{"compound": "MgTa2S4", "space_group": "Pnnm", "method": "GGA-PBEsol", "hole effective mass (harmonic mean over directions) [m_0]": 0.567}
{"compound": "C10H8N2", "space_group": "P21/c", "system": "at 4.5 GPa", "method": "HSE06+D3", "maximum first-shell bond length around nitrogen [Å]": 1.167, "volumetric strain [%]": -20.35}
{"compound": "tetragonal ZnTiN2", "space_group": "I-42d", "method": "MACE-MPA-0 (machine-learned potential)", "min. optical phonon freq. at Γ (imag. as negative) [cm^-1]": 139.5}
{"compound": "Co2PtAl4", "space_group": "Imm2", "method": "HSE", "calculated energy gap [eV]": 0.00}
{"compound": "DyCuPb", "space_group": "P4222", "method": "HISS", "remark": "doubtful: the cells may be in different spin or electronic states, so their differences needn't come from the stated change", "magnetic moment per atom [Bohr magnetons per atom]": 1.81}
{"compound": "tetragonal Pt4CoNi5", "space_group": "P4/mmm", "method": "r²SCAN", "magnetic moment per atom [Bohr magnetons per atom]": 0.75}
{"compound": "Mg2C3", "space_group": "Pnnm", "system": "+1% biaxial strain in the (001) plane", "method": "r2SCANh", "calculated min. direct gap [eV]": 3.435}
{"compound": "monoclinic AgSeO3", "space_group": "P21/m", "method": "PBEsol+D3(BJ)", "remark": "doubtful", "hole effective mass (harmonic mean over directions) [m_0]": 2.458}